Calculations on rhombohedral Au<sub>2</sub>SnBi [R-3m] with DFT (r2SCAN) yield a permittivity at 633 nm (ε1) of -28 and a permittivity at 633 nm (ε2) of 23. Calculations on rhombohedral Sc<sub>2</sub>MgZn<sub>16</sub> [R3m] with DFT (r2SCAN) yield a permittivity at 633 nm (ε1) of 2.5 and a permittivity at 633 nm (ε2) of 28. Calculations on orthorhombic Y<sub>3</sub>Pd<sub>3</sub>Ga<sub>8</sub> [Immm] with DFT (r2SCAN) yield a permittivity at 633 nm (ε1) of 0.85 and a permittivity at 633 nm (ε2) of 29. With DFT (r2SCAN), we obtain for Sc4Ir2ZnGa [R-3m] a permittivity at 633 nm (ε1) of -0.65 and a permittivity at 633 nm (ε2) of 8.6. With DFT (r2SCAN), we obtain for orthorhombic PtAg<sub>5</sub>Zn<sub>6</sub> [Immm] a permittivity at 633 nm (ε1) of -16 and a permittivity at 633 nm (ε2) of 3.6. With DFT (r2SCAN), we obtain for orthorhombic Mg<sub>2</sub>RhIn<sub>3</sub> [Pmma] a permittivity at 633 nm (ε1) of -5.3 and a permittivity at 633 nm (ε2) of 33. With DFT (r2SCAN), we obtain for orthorhombic MoRh<sub>6</sub>Zn<sub>5</sub> [Cmmm] a permittivity at 633 nm (ε1) of 5.3 and a permittivity at 633 nm (ε2) of 33. With DFT (r2SCAN), we obtain for TmCo2B2C [I4/mmm] a permittivity at 633 nm (ε1) of 1.1 and a permittivity at 633 nm (ε2) of 27. With DFT (r2SCAN), we obtain for trigonal Sr<sub>2</sub>Cu<sub>4</sub>AlSi [P-3m1] a permittivity at 633 nm (ε1) of -8.5 and a permittivity at 633 nm (ε2) of 11. With DFT (r2SCAN), we obtain for cubic Co<sub>3</sub>Sn<sub>7</sub> [Im-3m] a permittivity at 633 nm (ε1) of 7.6 and a permittivity at 633 nm (ε2) of 33. Calculations on monoclinic Y<sub>6</sub>CTe<sub>3</sub>Se<sub>2</sub> [C2/m] with r2SCAN+rVV10 yield a permittivity at 633 nm (ε1) of 2.9 and a permittivity at 633 nm (ε2) of 5.6. Calculations on YZnGa3 [C2] with DFT (r2SCAN) yield a permittivity at 633 nm (ε1) of -2.2 and a permittivity at 633 nm (ε2) of 29. With DFT (r2SCAN), we obtain for tetragonal Sc<sub>4</sub>RhGa<sub>3</sub> [P4/mmm] a permittivity at 633 nm (ε1) of -0.80 and a permittivity at 633 nm (ε2) of 23. With DFT (r2SCAN), we obtain for Zr2Ni3Pt3 [Pmmm] a permittivity at 633 nm (ε1) of 17 and a permittivity at 633 nm (ε2) of 40. With DFT (r2SCAN), we obtain for hexagonal Ti<sub>2</sub>CP [P6<sub>3</sub>/mmc] a permittivity at 633 nm (ε1) of 8.4 and a permittivity at 633 nm (ε2) of 19. Calculations on IrCu6Zn10 [P-31m] with DFT (r2SCAN) yield a permittivity at 633 nm (ε1) of -13 and a permittivity at 633 nm (ε2) of 19. Calculations on orthorhombic La<sub>6</sub>In<sub>5</sub>Bi [Immm] with DFT (r2SCAN) yield a permittivity at 633 nm (ε1) of -5.2 and a permittivity at 633 nm (ε2) of 24. With r2SCAN+rVV10, we obtain for BaNiIn [P21/m] a permittivity at 633 nm (ε1) of -0.01 and a permittivity at 633 nm (ε2) of 14. Calculations on tetragonal PrMgSi<sub>2</sub> [I4<sub>1</sub>/amd] with DFT (r2SCAN) yield a permittivity at 633 nm (ε1) of 4.2 and a permittivity at 633 nm (ε2) of 22. With DFT (r2SCAN), we obtain for Sc6SnSi2Se3 [C2/m] a permittivity at 633 nm (ε1) of 3.7 and a permittivity at 633 nm (ε2) of 13. Calculations on hexagonal LaIr [P6<sub>3</sub>/mmc] with DFT (r2SCAN) yield a permittivity at 633 nm (ε1) of 13 and a permittivity at 633 nm (ε2) of 10. With DFT (r2SCAN), we obtain for orthorhombic YNiGa<sub>3</sub> [Pnma] a permittivity at 633 nm (ε1) of 2.5 and a permittivity at 633 nm (ε2) of 21. With DFT (r2SCAN), we obtain for monoclinic Ca<sub>3</sub>AuSi<sub>3</sub> [C2/m] a permittivity at 633 nm (ε1) of 9.8 and a permittivity at 633 nm (ε2) of 14. With DFT (r2SCAN), we obtain for orthorhombic TaNbIrPt [Pmmm] a permittivity at 633 nm (ε1) of 8.5 and a permittivity at 633 nm (ε2) of 28.